Calculated properties

r2SCAN+U gives Mo2O3(OH) (#1) a ρ_calc of 5.81 g/cm^3 and a decomposition energy (negative if stable) of 37 meV per atom.

r2SCAN+U gives NaFe3Pt2O9 (#193) a theoretical lowest direct bandgap of 1.38 eV.

r²SCAN predicts that Al2IrO6 (#150) has a theoretical VBM–CBM gap of 0.65 eV.

r²SCAN gives BePN2 (#14) a formation energy of -0.88 eV per atom.

r²SCAN predicts that Mn2Au3 (#139) has a largest atomic magnetic moment of 4.20 μ_B, a magnetisation μ_0M of 0.00 T, an abs(P(E_F)) of 0.00 % and an energy by which FM order is favored over the best competing order of -90.2 meV per magnetic atom.

r²SCAN gives ThMn2GaGe (#107) a volume of 19.0 Å³/atom.

r²SCAN gives Ta2Fe3Ge (#194) a volume of 13.6 Å³/atom.

r²SCAN predicts that Nb3N2 (#15) has a net magnetic moment μ of 0.00 Bohr magnetons per atom.

r²SCAN gives BeWO4 (#141) a theoretical VBM–CBM gap of 2.61 eV.

r²SCAN predicts that Li3Mn8Al5 (#139) (remark: the magnetic order is undecided) has a largest atomic magnetic moment of 3.66 μ_B, a magnetisation μ_0M of 0.00 T, an abs(P(E_F)) of 0.00 % and an energy by which FM order is favored over the best competing order of -3.5 meV per magnetic atom.

r²SCAN predicts that Y2Ge (#74) has a volume of 26.2 Å³/atom.

r2SCAN+rVV10 gives SnGe2Sb (#74) a formation energy of 0.06 eV per atom.